First-principles data

1. BaMg2Zn2Ge2 [R-3m]: DFT-r2SCAN lattice constant a 4.482 Å, lattice constant c 26.31 Å, density 5.028 g/cm³, mean distance to the nearest neighbour 2.789 Å, shortest distance between two atoms 2.674 Å